(101) surface of α-cristobalite SiO2 with 4.9 Q³ silanols/nm², band of the antisymmetric deformation of CH3 bonded to Al (6 modes per cell) at the reacting site after the step O-SiMe3* + [AlMe2(OiPr)]2 → O-Al2Me3(OiPr)2* + SiMe4 (earlier: SiMe3(NMe2) binds at O-H and loses NMe2 as HNMe2), computational cell 1.6 nm² in area by DFT-PBEsol (remark: such values missed their lab check in r2SCAN+rVV10; the product may have lower forms) => intensity-weighted band centre (harmonic) 1385 cm-1
2×1-reconstructed (100) face of silicon with each row consisting of identically oriented OH–Si–Si–H dimers, band of the Hf-O stretch of O bonded to Hf and Si (mixed with the motion of the slab's own bonds; Si-O stretch of O bonded to Hf and Si; one mode per cell) at the reacting site before the step O-H* + O-HfCl3* → (O)2HfCl2* + HCl (earlier: HfCl4 binds at O-H and loses Cl as HCl), computational cell 1.2 nm² in area by DFT-PBEsol => harmonic wavenumber 484 cm-1
uncovered (110) face of molybdenum, band of the wag of CH2 bonded to C and Ru (the lower in wavenumber of 2 such; one mode per cell) at the reacting site after the step Ru(dmbd)(CO)3 → Ru(dmbd)(CO)2* + CO* (dmbd = 2,3-dimethylbutadiene), computational cell 1.1 nm² in area by rev-vdW-DF2 (remark: such values missed their lab check in r2SCAN+rVV10; the product may have lower forms) => harmonic wavenumber 871 cm-1